Computed values

ordered Cd0.8Zn0.2Se0.2Te0.8 (I-4m2), Al at the Cd position (next to 4 Te), 1 in 20 by DFT-LDA (remark: doubtful: it includes the strain energy of another functional's geometry) -> ΔE_sub 0.54 eV
CaSnO3 (R-3), Ba substituting for Ca, 1 in 6 by r²SCAN (remark: doubtful: two programs disagree under PBEsol) -> ΔE_sub 0.91 eV
B2 TiRu (Pm-3m), Rh substituting for Ti, 1 in 16 by PET-MAD-S 1.6 (machine-learned potential) -> ΔE_sub 1.82 eV
SSb2Sn2Te4 (P-3m1), Br at the Te position (6-fold site), 1 in 16 by MACE-MPA-0 (machine-learned potential) (remark: doubtful: it includes the strain energy of another functional's geometry) -> ΔE_sub -0.43 eV